Calculated properties

a calculation of effective masses (r²SCAN on HSE06+D3's structure, without spin-orbit coupling) predicts that monoclinic indium selenide (In2Se5) (#15) has an electron DOS mass of 0.51 m₀, a m*_DOS,h of 2.18 m₀, an average hole effective mass of 1.99 m₀, a minimum energy separation to the next conduction band for states near the CBM of 0.00 eV, a smallest principal value of the conduction-band effective mass tensor of 0.23 m₀ and a heaviest principal electron mass of 0.98 m₀.
a calculation of effective masses (r²SCAN on HSE06's structure, without spin-orbit coupling) gives Cd4Te3S (R3m) an electron DOS mass of 0.12 m₀, a m*_DOS,h of 1.51 m₀, an average hole effective mass of 0.73 m₀, a minimum energy separation to the next conduction band for states near the CBM of 1.36 eV, a smallest principal value of the conduction-band effective mass tensor of 0.12 m₀ and a heaviest principal electron mass of 0.13 m₀.
a calculation of effective masses (r²SCAN on HSE06's structure, without spin-orbit coupling) predicts that cubic LiTlC4N4 (#215) has an electron DOS mass of 9.87 m₀, a m*_DOS,h of 30.06 m₀, an average hole effective mass of 11.14 m₀, a minimum energy separation to the next conduction band for states near the CBM of 1.64 eV, a smallest principal value of the conduction-band effective mass tensor of 18.94 m₀ and a heaviest principal electron mass of 18.94 m₀.
r²SCAN predicts that monoclinic SrGe2O5 (#15) has an electron DOS mass of 0.45 m₀, a m*_DOS,h of 7.87 m₀, a minimum energy separation to the next conduction band for states near the CBM of 0.68 eV, a smallest principal value of the conduction-band effective mass tensor of 0.45 m₀, a heaviest principal electron mass of 0.46 m₀ and an abs(Ec↑ − Ec↓) of 0.00 eV.
r²SCAN, without spin-orbit coupling, at 300 K predicts that cubic Mg2Ge3O8 (#212) has an electron DOS mass of 0.35 m₀ and a m*_DOS,h of 20.62 m₀.
a calculation of effective masses (r²SCAN on HSE06's structure, without spin-orbit coupling) gives orthorhombic cesium chloride (CsCl3) (#62) an electron DOS mass of 20.89 m₀, a m*_DOS,h of 12.92 m₀, an average hole effective mass of 5.56 m₀, a minimum energy separation to the next conduction band for states near the CBM of 0.00 eV, a smallest principal value of the conduction-band effective mass tensor of 24.63 m₀ and an abs(Ec↑ − Ec↓) of 0.00 eV.